DFT results

orthorhombic OsB2 (Pmmn), under biaxial strain of +1.2% in the (010) plane
functional: GGA-PBEsol
longest center-to-vertex distance in the Os coordination polyhedron: 2.310 angstrom
ε_zz (z normal to the (010) plane): -0.790 %